Within PBE+D4, CuPt-ordered GaP0.5As0.5 (constrained to the Al2PAs lattice) is found to have a calculated direct band gap of 0.909 eV. Experimentally, GaP0.5As0.5 (alloy, F-43m) has a smallest direct gap of 2.04 eV (polycrystal, 1e+17 carriers per cm³, 300 K, electroreflectance).
La2ScGaO6 (space group P4/mmm) was studied in PBE, where its calculated direct band gap equals 3.063 eV.
Na3Cl2I (space group P-3m1) (under biaxial strain of +0.8% in the (0001) plane) was studied in GW (G0W0@LDA), where its calculated direct band gap equals 5.069 eV.
Within HSEsol, Rb3CuO2 (space group R-3c) (+2.25% shear strain between [0001] and [11-20]) is found to have a calculated direct band gap of 2.905 eV.
LaYAl2O6 (space group P-3m1) was studied in HSE06@PBE, where its calculated direct band gap equals 5.285 eV.
LiBaLaTeO6 (space group F-43m) (P = 16 GPa) was studied in HSE06@PBE, where its calculated direct band gap equals 5.914 eV.
Within HSE06@PBE, MgB2H8 (space group P42nm) (under biaxial strain of +0.5% in the (100) plane) is found to have a calculated direct band gap of 6.648 eV.
Pb2SbNbO6 (space group Amm2) (under biaxial strain of +2% in the (010) plane) was studied in PBE0@PBE, where its calculated direct band gap equals 3.672 eV.